First-principles data

| Formula | Symmetry | Method | Result |
|---|---|---|---|
| zircon-type LuVO4 | - | r²SCANh | optical dielectric constant 3.94; lowest optical phonon frequency at Γ 100 cm^-1; wavenumber of the highest vibrational mode at the Brillouin zone center with TO–LO splitting 992 cm^-1 |
| GaAlSb2 | I-42d | HSEsol | optical dielectric constant 11.55; lowest optical phonon frequency at Γ 63 cm^-1; wavenumber of the highest vibrational mode at the Brillouin zone center with TO–LO splitting 330 cm^-1 |
| GaSiO3 | I4_1/a | r²SCAN0 | optical dielectric constant 2.60; lowest optical phonon frequency at Γ 12 cm^-1; wavenumber of the highest vibrational mode at the Brillouin zone center with TO–LO splitting 1212 cm^-1 |
| AgScS2 | R3m | r²SCANh | optical dielectric constant 6.81; lowest optical phonon frequency at Γ 36 cm^-1; wavenumber of the highest vibrational mode at the Brillouin zone center with TO–LO splitting 407 cm^-1 |
| BaGeSi3O9 | P-6c2 | DFT-r2SCAN | optical dielectric constant 2.80; lowest optical phonon frequency at Γ 70 cm^-1; wavenumber of the highest vibrational mode at the Brillouin zone center with TO–LO splitting 1147 cm^-1; mean polar phonon frequency 129 cm^-1 |
| Ca4AsCl5 | Cmmm | r²SCANh | optical dielectric constant 3.38; lowest optical phonon frequency at Γ 66 cm^-1; wavenumber of the highest vibrational mode at the Brillouin zone center with TO–LO splitting 324 cm^-1 |
| LiInGe2Se6 | Cc | HSEsol | optical dielectric constant 5.79; lowest optical phonon frequency at Γ 35 cm^-1; wavenumber of the highest vibrational mode at the Brillouin zone center with TO–LO splitting 333 cm^-1 |
| scheelite-type ZrGeO4 | - | PBE0 | optical dielectric constant 4.25; lowest optical phonon frequency at Γ 172 cm^-1; wavenumber of the highest vibrational mode at the Brillouin zone center with TO–LO splitting 848 cm^-1 |